First-principles data

r2SCAN+D3(BJ) predicts that the (100) surface of V4Rh5 in I4/mmm (8.0 Å film) has a surface energy σ of 3.18 J/m².

N12 gives the (100) face of Sr₂TaO₄ in I4/mmm, no. 139 (10.0 Å film) (remark: doubtful: it includes the strain energy of another functional's geometry) a surface energy σ of 0.94 J/m².

HSE06 gives the (010) surface of Bi3SbTe2 in C2/c (20.9 Å film) (remark: doubtful: it includes the strain energy of another functional's geometry) a surface energy σ of 0.16 J/m².

PET-OMat-S (machine-learned potential) predicts that the (101̄0) face of Ti₂Al in P6₃/mmc, no. 194 (3.9 Å film) has a surface energy σ of 2.08 J/m².

r2SCAN+D3(BJ)-ATM predicts that the (010) face of MgCdSeTe in Cc, no. 9 (17.6 Å film) has a surface energy σ of 0.45 J/m².

HISS gives the (010) face of SrWO₄ in P2/c, no. 13 (17.3 Å film) (remark: doubtful: it includes the strain energy of another functional's geometry) a surface energy σ of 0.49 J/m².

vdW-DF3-opt1 gives the (001) face of IrBiP in P2₁/c, no. 14 (8.8 Å film) (remark: doubtful: it includes the strain energy of another functional's geometry) a surface energy σ of 1.29 J/m².

r2SCAN gives the (112̄0) face of Sc₄Cu₂ZnAl in R3̄m, no. 166 (4.6 Å film) a surface energy σ of 1.39 J/m².

HSEsol gives the (0001) face of MnPt₃ in P6₃/mmc, no. 194 (9.0 Å film) (remark: doubtful: it includes the strain energy of another functional's geometry) a surface energy σ of 1.80 J/m².

r2SCAN predicts that the (010) surface of Ba2HgO2Br2 in C2/m (6.4 Å film) has a surface energy σ of 0.51 J/m².

PBEsol gives the (112̄0) face of Cs₂NaMnH₆ in P3̄m1, no. 164 (12.4 Å film) a surface energy σ of 0.22 J/m².

r2SCAN gives the (100) surface of NbNi2Si2 in I4/mmm (3.6 Å film) a surface energy σ of 2.43 J/m².